Calculated properties

We ran r2SCAN+rVV10 on INbO2 [Pnma, #62] and found that its atomic volume is 19 Å³ per atom.
When NaAsF6 [R3] is calculated with r2SCAN, the atomic volume is 15 Å³ per atom.